the gas-phase reaction cyclo[C(CH(CH3)2)CH2CH2C(CH3)CHCH] → cyclo[C(CH(CH3)2)CHCH2C(CH2)CHCH] + H2 was studied in r2SCAN+rVV10//PBE0-D3(BJ) (remark: not checked against measurements), where its ΔHr(T = 298 K) equals 118.0 kJ/mol.

The (F_O + F_i) complex in monoclinic HfO2 (charge -1, spin 1/2, on the O site with 3 Hf at a mean 2.08 Å, about C1 symmetry, nucleus: O with 4 Hf at 2.13 to 2.23 Å, 2.23 Å from the atom with the most spin) was studied in HSE06, where its isotropic ¹⁷O hyperfine constant A_iso equals -4.25 MHz, its A_dip(¹⁷O) (A∥ = A_iso + 2A_dip) equals -4.15 MHz, its e²qQ/h for ¹⁷O equals -1.07 MHz, its asymmetry parameter η equals 0.46, its net spin within the atom's Voronoi cell equals 0.053 electrons and its atomic p spin population ρp (PAW sphere) equals 0.013 electrons.

Within HSE06 on r2SCAN geometries, an O atom (bonded to 2 Ga and 1 Zn; 3.89 Å from the defect) at interstitial H (charge +1; as a hydroxyl; nearest metals In at 2.8 Å, Zn at 2.9 Å, In at 3.0 Å, Zn at 3.0 Å and In at 3.1 Å) in low-density amorphous InGaZnO4 (5.24 g/cm³) (remark: such values missed their lab check; a learned potential made the glass; includes a lasting rearrangement of the glass) is found to have a ¹⁷O C_Q of -6.33 MHz.

Within harmonic transition-state theory on RPBE//rev-vdW-DF2, cyclo[CCH(O)CH2CH2CCHCH2CH](ads) + O(ads) → cyclo[CCH(O)CH2CH2CCHCHCH](ads) + OH(ads) on Rh(211) is found to have a base-10 logarithm of the per-site forward rate constant in s⁻¹ at 200 °C and unit coverages of -1.7, a base-10 logarithm of the per-site forward rate constant in s⁻¹ at 300 °C and unit coverages of 0.9, a base-10 logarithm of the per-site forward rate constant in s⁻¹ at 400 °C and unit coverages of 2.7 and a lg(k_rev/s⁻¹) at 300 °C, site-normalised, unit coverages of -5.8.